Crystal & Case & Functional & Remark & Mean length of the B-Mo bonds to the surface [Å] & Mean length of the O-Mo bonds to the surface [Å] & Mean length of the C-Mo bonds to the surface [Å] & Mean Bader charge of a molecule's largest adsorbed fragment [e] & Change in the cell's dipole moment from the uninhibited surface (positive if its positive end points outward) [e Å] \\
\hline
bare Mo(110) & full inhibitor layer of pinacolborane (bound by HBpin → BC6H12O2* + ½ H2), 1.54 nm² cell, 2.6 molecules per nm² & r²SCAN+rVV10 & this form may be reached only by further steps & 2.36 & 2.23 & 2.39 & -1.24 & 1.85 \\